amorphous Al2O3 bearing 7.2 fluorine atoms per square nanometer, surface Al atom (bonded to F and 3 O, and to 2 F of the adsorbate; 3.4 Å below the adsorbate-free surface's top heavy atom) beside intact adsorbed SiF4, coverage 0.90 per nm² by r2SCAN ΔSCF on r2SCAN+rVV10 geometries (remark: its lab check passed, but had no case like this; one small patch, and a learned potential made the glass; the surface is metastable, as it has a lower form; its calibration, in a metal, may not carry over; at best metastable, as a reacted form is lower; a bond of the surface opens) => EB(Al 2p3/2) (adsorbate-free surface E_vac = 0, calibrated to one experimental line) 81.82 eV
pristine RuAl(110), Al atom (bonded to C and 2 Cl, and to 2 Ru and Al of the surface) of intact adsorbed AlMeCl2, coverage 1.00 per nm² by PBEsol ΔSCF on r2SCAN+rVV10 geometries (remark: its lab check passed, but had no case like this; its calibration, in a metal, may not carry over; at best metastable, as a reacted form is lower) => Al 2p3/2 BE (vs. EF, one-point calibration to experiment) 73.15 eV
pristine NiAl(110), surface Al atom (bonded to 6 Ni and 2 Al, and to N of the adsorbate; 0.4 Å above the adsorbate-free surface's top heavy atom) beside intact adsorbed Sn(NMe2)4, coverage 1.08 per nm² by PBEsol ΔSCF on r2SCAN+rVV10 geometries (remark: its lab check passed, but had no case like this; partly dissociated, with a bond stretched by over 18%; its calibration, in a metal, may not carry over) => Al 2p3/2 BE (vs. EF, one-point calibration to experiment) 72.69 eV